Computed values

When awaruite (FeNi3) is calculated with EAM (force field) (remark: doubtful: the cell and its end members may not have kept one structure), the mixing enthalpy (reference states: Ni and Fe, both in space group Fm-3m) is -4.214 meV atom⁻¹.
When a (001) surface slab of SbY (ca. 12 Å thick, outermost yttrium exchanged for lutetium) is calculated with PBEsol, the nearest-neighbor distance averaged over all atoms is 2.995 angstrom, the distance between the outermost atomic planes is 9.398 angstrom and the nearest-neighbour separation between a substitutional atom and the host film is 2.925 angstrom.
When GaInNSb [R3m] is calculated with PET-OMat-S (machine-learned potential), the min. optical phonon freq. at Γ (imag. as negative) is 56.72 cm-1.
When the AlF6K2Na(110) surface [Fm-3m] (slab thickness = 11.5 Å) is calculated with r2SCAN, the nearest-neighbor distance averaged over all atoms is 2.024 angstrom, the slab thickness d between the centres of the outermost atoms is 10.83 angstrom and the minimum atomic pair distance r_min is 1.752 angstrom.
When the AlGaLa2O6(100) surface [I4/m] (slab thickness = 10.8 Å) is calculated with LDA, the computed smallest valence-to-conduction band gap at the same k-point is 3.291 eV.
We ran WC on AsNb4P3 [Pmm2] (subjected to -2% equibiaxial strain parallel to (001), a {001} plane of the underlying tetragonal lattice) and found that its electronic density of states near the Fermi level (within about 0.4 eV) is 0.286 states/eV per atom.
We ran PBE on the Tl(11-20) surface [P6_3/mmc] (slab thickness = 8.6 Å) (remark: doubtful: it includes the strain energy of another functional's geometry) and found that its specific surface energy is 0.29 J/m². As measured, Tl (phase not stated) has a mean surface energy of 0.56 J/m² (553 K).
We ran PBE on C3HfNbTa [P3m1] and found that its computed energy gap is 0.00 eV.
We ran PBEsol on a (001) surface slab of ClK (ca. 12 Å thick, outermost potassium exchanged for sodium) and found that its nearest-neighbor distance averaged over all atoms is 2.883 angstrom, its distance between the outermost atomic planes is 9.086 angstrom and its nearest-neighbour separation between a substitutional atom and the host film is 2.768 angstrom.
When a two-dimensional structure of GeSSe is calculated with optB86b-vdW (remark: doubtful), the electron affinity χ is 5.97 eV.
When Zr2Si [I4/mcm] is calculated with vdW-DF-cx (remark: doubtful: it includes the strain energy of another functional's geometry), the E_f is -0.84 eV atom⁻¹. In experiments on it, the formation enthalpy is -50 kcal/mol (CuAl2 type, 298 K).
We ran PBEsol on Ge replacing Si in CrB-type CaSi (1 of 16 replaced) and found that its substitutional energy is -0.22 eV.
When H4HfZr [Imma] is calculated with r2SCAN, the electronic density of states near the Fermi level (within about 0.4 eV) is 0.199 states/eV per atom.
We ran HSE06+D4 on the Mg3O5Zn2(100) surface [C2/m] (slab thickness = 12.9 Å) and found that its computed energy gap is 0.78 eV.
We ran MACE-MPA-0 (machine-learned potential) on the BaCuO3Sr(100) surface [C2/m] (slab thickness = 19.5 Å) and found that its specific surface energy is 0.43 J/m².
When a neutral S antisite on the Pb site (next to 4 S and 2 Se) in Pb5S4Se [C2/m] (supercell of 30 atoms) is calculated with HSE06, the computed maximum bandgap in the neighbourhood of the Fermi energy is 1.059 eV and the computed gap between the highest occupied and lowest unoccupied levels is 1.059 eV.
When the Ge2Pt(001) surface [Pnnm] (slab thickness = 4.4 Å) is calculated with r2SCAN, the specific surface energy is 1.09 J/m².
When the CdTe(110) surface (slab thickness = 11.5 Å) is calculated with Stillinger-Weber (force field) (remark: doubtful: this method may have relaxed the cell to another structure than the given one), the specific surface energy is 0.59 J/m².
When a neutral As-on-Ga antisite (site 2 of 2) in Ga2Al3As5 [Cm] (30-atom cell) is calculated with r2SCAN, the average nearest-neighbor outward relaxation at the defect site is 0.139 angstrom and the largest displacement magnitude among host-lattice atoms is 0.197 angstrom.
We ran LDA on a neutral I vacancy in CsCl-type ITl (supercell of 32 atoms) (remark: doubtful) and found that its net spin magnetisation per cell is 0.000 μ_B and its max. atomic spin moment m_s is 0.000 μ_B.
When the C3HfTa2(001) surface [Cmcm] (slab thickness = 4.5 Å) is calculated with rev-vdW-DF2, the vacuum work function is 3.41 eV.
We ran LDA on a neutral Se antisite on the S site in Pb2SSe [R-3m] (relative to the pure elements, supercell of 28 atoms) (remark: doubtful: it includes the strain energy of another functional's geometry) and found that its E_f is 0.20 eV.
When the GaInS3(11-20) surface [R3c] (slab thickness = 12.7 Å) is calculated with LDA, the ionisation energy is 6.61 eV.
We ran PBE on the Co2NiSi6(110) surface [Immm] (slab thickness = 9.2 Å) (remark: doubtful: it includes the strain energy of another functional's geometry) and found that its specific surface energy is 1.33 J/m².
We ran SevenNet-0 (machine-learned potential) on IrNiSi2 [Pmm2] and found that its atomic volume is 12.8 Å³/atom.
We ran r2SCAN+rVV10 on a neutral Mo vacancy (next to 6 Se) in MoSSe [P-6m2] (24-atom cell) and found that its computed gap between the highest occupied and lowest unoccupied levels is 0.000 eV.
We ran PBEsol on the bcc In(111) surface (slab thickness = 15.1 Å) and found that its vacuum work function is 3.94 eV. In experiments on In (tetragonal, In type, I4/mmm), the work function is 4.08 eV.
We ran r2SCAN+rVV10 on a sheet of GeSb2Te4 [R3m] (2 layers) (remark: doubtful) and found that its ionisation energy is 4.22 eV.
We ran r2SCAN on Sn substituting for Hf (site 2 of 2) in Hf4ZrN5 [I4/mmm] (12.5% Sn) and found that its electronic density of states near the Fermi level (within about 0.4 eV) is 0.301 states/eV per atom.
When Rh3Co2Ni [R32] is calculated with rSCAN, the computed energy gap is 0.00 eV.
We ran PBE on a (0001) surface slab of Ti (ca. 12 Å thick, outermost titanium exchanged for zirconium) and found that its electronic density of states near the Fermi level (within about 0.2 eV) is 0.879 states/eV per atom.
When the zinc-blende AlP(110) surface [F-43m] (slab thickness = 9.7 Å) is calculated with HSE06, the computed smallest valence-to-conduction band gap at the same k-point is 2.005 eV. Experiment gives bulk AlP (zincblende, F-43m) a smallest direct gap of 3.62 eV (300 K, excitonic gap, photoluminescence).